Calculations on a (001) film of CdO (about 7 Å thick, with magnesium in place of the outermost cadmium) with GGA-PBEsol yield an average nearest-neighbor distance of 2.142 angstrom, a z_max − z_min of the atomic positions of 4.450 angstrom and a distance from a substituent to the closest unsubstituted atom of the slab of 2.060 angstrom. With GGA-PBEsol, we obtain for the (11-20) facet of GaScN2 (R-3m) (thickness t = 9.3 Å) an average nearest-neighbor distance of 2.031 angstrom, a slab thickness d between the centres of the outermost atoms of 7.820 angstrom and a shortest interatomic distance of 1.987 angstrom. With GGA-PBE, we obtain for the (010) surface of GaAlN2 (Pmc21) (5.5 Å film) an average nearest-neighbor distance of 1.849 angstrom, a slab thickness d between the centres of the outermost atoms of 3.505 angstrom and a shortest interatomic distance of 1.834 angstrom. With GGA-PBE, we obtain for the (100) facet of Pd2TeSe3 (P21) (thickness t = 12.1 Å) an average nearest-neighbor distance of 2.447 angstrom, a slab thickness d between the centres of the outermost atoms of 11.20 angstrom and a shortest interatomic distance of 2.397 angstrom. Calculations on the (100) surface of CaSb2 (Cmcm) (11.4 Å film) with GGA-PBEsol yield an average nearest-neighbor distance of 3.057 angstrom, a slab thickness d between the centres of the outermost atoms of 9.386 angstrom and a shortest interatomic distance of 2.870 angstrom. Calculations on a (100) film of WNbGe2Si2 (slab thickness of about 12 Å, indexed in the ordered cell, Ge atoms nearest the surface replaced with V) with GGA-PBEsol yield an average nearest-neighbor distance of 2.617 angstrom, a z_max − z_min of the atomic positions of 10.82 angstrom and a distance from a substituent to the closest unsubstituted atom of the slab of 2.488 angstrom. With GGA-PBE, we obtain for the (001) facet of NiPd2RuGe2 (P-4m2) (thickness t = 6.5 Å) an average nearest-neighbor distance of 2.558 angstrom, a slab thickness d between the centres of the outermost atoms of 4.322 angstrom and a shortest interatomic distance of 2.510 angstrom. Calculations on the (11-20) facet of beta-TeO3 (thickness t = 7.6 Å) with GGA-PBE yield an average nearest-neighbor distance of 1.903 angstrom, a slab thickness d between the centres of the outermost atoms of 8.008 angstrom and a shortest interatomic distance of 1.798 angstrom. Calculations on a sheet of ReNa2I4Br2 with GGA-PBEsol yield an average nearest-neighbor distance of 2.705 angstrom, a z_max − z_min of the atomic positions of 3.348 angstrom, a lattice parameter a of 7.324 angstrom, a lattice parameter b of 12.96 angstrom, a nearest-neighbor distance averaged over I atoms of 2.723 angstrom and a nearest-neighbor distance averaged over Br atoms of 2.520 angstrom. Calculations on the (11-20) facet of Cd5SSe2Te2 (R3m) (thickness t = 8.9 Å) with GGA-PBE yield an average nearest-neighbor distance of 2.640 angstrom, a slab thickness d between the centres of the outermost atoms of 7.630 angstrom and a shortest interatomic distance of 2.503 angstrom. With PBE+D3(BJ), we obtain for a sheet of TiSnSe4 (C2/m) (2 layers) an average nearest-neighbor distance of 2.590 angstrom, a z_max − z_min of the atomic positions of 9.196 angstrom and an avg. interlayer spacing of 5.992 angstrom. Calculations on the (110) facet of AlRu2Nb (P4/mmm) (thickness t = 8.8 Å) with GGA-PBE yield an average nearest-neighbor distance of 2.606 angstrom, a slab thickness d between the centres of the outermost atoms of 6.741 angstrom and a shortest interatomic distance of 2.545 angstrom. Calculations on a (001) film of MgSiO3 (about 7 Å thick, with sulfur in place of the outermost oxygen) with GGA-PBE yield an average nearest-neighbor distance of 1.879 angstrom, a z_max − z_min of the atomic positions of 7.874 angstrom and a distance from a substituent to the closest unsubstituted atom of the slab of 2.140 angstrom. Calculations on the (001) surface of In3GaBi4 (I-42m) (4.9 Å film) with GGA-PBEsol yield an average nearest-neighbor distance of 2.976 angstrom, a slab thickness d between the centres of the outermost atoms of 3.647 angstrom and a shortest interatomic distance of 2.929 angstrom. Calculations on the (100) surface of GaAl4P5 (Imm2) (3.9 Å film) with GGA-PBEsol yield an average nearest-neighbor distance of 2.290 angstrom, a slab thickness d between the centres of the outermost atoms of 2.321 angstrom and a shortest interatomic distance of 2.279 angstrom. Calculations on the (110) facet of zinc-blende CuCl (F-43m) (thickness t = 7.7 Å) with GGA-PBE (remark: doubtful: the cells may differ in a second way, such as a distortion that only some of them made, so their differences needn't come from the stated change) yield an average nearest-neighbor distance of 2.214 angstrom, a slab thickness d between the centres of the outermost atoms of 6.398 angstrom and a shortest interatomic distance of 2.195 angstrom.